Computed values

Within PET-MAD-S 1.6 (machine-learned potential), a (010) slab of BaGaZn (#62) (9.7 Å film) is found to have a surface energy per unit area of 0.52 J/m².

Within r²SCAN, Ta substituting for Sc in ScPt2Ag (I4/mmm) (1 in 8) is found to have a lattice constant a of 4.109 angstrom, a unit-cell parameter c of 7.768 angstrom, an average bond length at the dopant site (12 nearest neighbors) of 2.827 angstrom and a volume change per atom of -0.483 %.